crystal	symmetry	functional	result
Lu₂CI₂	No. 166	r2SCAN+D4	calculated least direct gap 1.31 eV
Ba4In2Te2Se5	P4/mbm	DFT-HSE06	calculated least direct gap 2.71 eV
Al2Si2O7	P21/c	DFT-HSE06	calculated least direct gap 7.12 eV
ordered ZnTe₀.₇₅S₀.₂₅	No. 31	HSEsol	calculated least direct gap 2.30 eV; calculated band gap with spin-orbit coupling 2.08 eV; density 5.50 g/cm³; energy above competing phases 27 meV/atom